Computed values

rock-salt BaO | PET-OMAD-S (machine-learned potential) | elastic Debye temperature: 301.1 K; vs measured: Debye temperature 370 K (rock salt, calorimetric, from very high temperature heat capacity)
tetragonal InHf2Ti (P4/mmm, #123) | PET-MAD-S 1.6 (machine-learned potential) | elastic constant C44: 71.55 GPa | Poisson's ratio (Hill average): 0.283 | longitudinal speed of sound in a polycrystal: 3.875 km/s | transverse speed of sound in a polycrystal: 2.131 km/s | elastic Debye temperature: 257.6 K